Calculations on an H-decorated regular Ge-Ge bond near the Ge(001)/nitrided GeO2 interface (1.1 Å into the Ge from interface 2) with HSE (remark: one site in one model; a metastable level; the passivant doesn't stay bonded at the defect; the defect moves or rebonds away from this site; this method missed its lab check) yield a (+1/0) charge transition level above the Ge VBM of 0.60 eV.

Calculations on Sb replacing the dangling-bond Ge (backed by two Ge and one O) near HfO2 on Ge(001) (0.3 Å into the Ge from interface 2, the lower (001) face of Ge against HfO2) with HISS (remark: one site in one model; one charge is only metastable; includes a wider rearrangement of the stack; the same calculation in HSE06 missed its lab check) yield a (-1/-2) charge transition level above the Ge VBM of 1.23 eV.